Calculated properties

Crystal & Symmetry & System & Theory & Remark & Result \\
\hline
ZrTi6N7 & R-3m, rhombohedral & ε_[1-100] = +1.5%, uniaxial & LAK & - & average DOS within approximately ±0.4 eV of the Fermi level 0.424 states/eV per atom; total energy per atom referenced to zero strain 2.940 meV/atom; applied uniaxial stress (σ > 0 for tension) 5.966 GPa \\
B2 MnNi & Pm-3m & +2.4% biaxial strain in the (110) plane & GGA-PBE & not the ground state & average DOS within approximately ±0.4 eV of the Fermi level 0.853 states/eV per atom; largest on-site spin moment 3.379 μ_B; total energy per atom referenced to zero strain 10.09 meV/atom; mean in-plane stress (negative in compression) 5.528 GPa \\
Fe3CoPt3Ni5 & Pmm2, orthorhombic & - & GGA-PBE & - & average DOS within approximately ±0.4 eV of the Fermi level 0.801 states/eV per atom; spin polarization near the Fermi level -51.23 %; largest on-site spin moment 3.031 μ_B \\
Fe6Al2SnSi3 & P3m1, trigonal & - & GGA-PBEsol & - & average DOS within approximately ±0.4 eV of the Fermi level 0.654 states/eV per atom; spin polarization near the Fermi level -56.62 %; largest on-site spin moment 1.452 μ_B \\
Sc2YN3 & P-3m1, trigonal & - & GGA-PBE & - & average DOS within approximately ±0.4 eV of the Fermi level 0.035 states/eV per atom \\
Mo4AlC3 & P63/mmc, hexagonal & ε_[11-20] = +3%, uniaxial & optB88-vdW & - & average DOS within approximately ±0.4 eV of the Fermi level 0.625 states/eV per atom \\
Ge2BiSb3Te8 & C222 & - & revPBE & - & average DOS within approximately ±0.4 eV of the Fermi level 0.359 states/eV per atom \\
La2Ni8GaCu & P-6m2, hexagonal & - & GGA-PBE & doubtful & average DOS within approximately ±0.4 eV of the Fermi level 0.795 states/eV per atom \\